At the r2SCAN+rVV10 level, ZnHgSi2As4 [I-42m] shows a volume of 22 Å³/atom.

According to r²SCAN, NbSi [Pnma] has a formation energy of -0.6 eV/atom.

According to r²SCAN, Ir2SmSi2 [I4/mmm] has a formation energy of -1.2 eV/atom.

At the r2SCAN+U level, Fe2O(PO4) [C2/c] shows a net magnetic moment of 0.0 μB/atom.

At the r2SCAN+rVV10 level, CrWO6 [P21/c] shows a bulk modulus of 36 GPa.

At the r²SCAN level, a Hf3AgBa16O24(1 -1 0) slab [P-1] shows a surface energy of 0.6 J/m2.

According to r²SCAN, chalcopyrite BeCN2 [I-42d] has a bulk modulus of 332 GPa.

According to GGA-PBEsol, Al16NbLa47 [I4/mmm] has a volume of 29 Å³/atom.